Cr2N [P21/c] by DFT (r2SCAN) => E_f -0.43 eV atom⁻¹; vs experiment: Cr2N (P-31m): formation enthalpy -30.5 kcal/mol, or -0.441 eV/atom (298 K)
TiMo2Ga2 [P4/mbm] by DFT (r2SCAN) => average net Bader charge per Ti atom 1.29 e, average net Bader charge per Mo atom -0.02 e, average net Bader charge per Ga atom -0.62 e